PET-OMat-S (machine-learned potential) gives hexagonal NbSSe (P-6m2, no. 187) (ordered, space group P-6m2, 35% unlike pairs) (remark: doubtful: it includes the strain energy of another functional's geometry) a total-energy difference E − E(ordered P3m1) of 0.254 meV per atom.